1. Hf6Zr2N (Fm-3m, #225): DFT-LDA density of states within about 0.4 eV of the Fermi level 1.091 states/eV per atom
2. B6N3P2As (P3m1, #156), neutral P on the B site (P_B) (site 5 of 6), 48-atom simulation cell: GGA-PBEsol density of states within about 0.4 eV of the Fermi level 0.106 states/eV per atom
3. Ti4IrAu (P4/mmm, #123): HSE06 hybrid DFT density of states within about 0.4 eV of the Fermi level 0.339 states/eV per atom
4. WP2 (Cmc2_1, #36), Cd substituting for W (Cd_W), 1 of 12 replaced: r2SCAN meta-GGA density of states within about 0.4 eV of the Fermi level 0.212 states/eV per atom
5. Cr2AgS4 (I41/amd), Hg substituting for Ag, 1 in 4: LDA+SOC density of states within about 0.4 eV of the Fermi level 0.435 states/eV per atom, net spin moment of the cell 21.02 μB, largest spin moment on one atom 2.681 μB, largest orbital moment on one atom, in size 0.026 μB
6. La2AgCu3Al4 (P-4m2), neutral Al vacancy (site 3 of 3), 30-atom cell: HSE06 hybrid DFT density of states within about 0.4 eV of the Fermi level 0.508 states/eV per atom
7. V7Ge (Pm-3): r2SCAN meta-GGA density of states within about 0.4 eV of the Fermi level 0.978 states/eV per atom
8. TiW2MoAl12 (Pmm2, #25), neutral O interstitial defect (O_i), 32-atom simulation cell: LAK density of states within about 0.4 eV of the Fermi level 0.277 states/eV per atom